Simulation summary

Formula	Space group	Case	Functional	Remark	Surface energy [J/m²]
tetragonal SrPdP	I41md	(100)-oriented surface, 8.4 Å film	HSE06	doubtful: it includes the strain energy of another functional's geometry	1.00
tetragonal LaPdAuSn2	P4/nmm	(100)-oriented surface, 9.2 Å film	r²SCAN+SOC	doubtful: it includes the strain energy of another functional's geometry	0.96